DFT results

When Cd₃In₂GeO₈ (Cm, #8) (uniaxially strained by -2% along [100]) is calculated with PBE, the calculated smallest direct gap is 0.667 eV.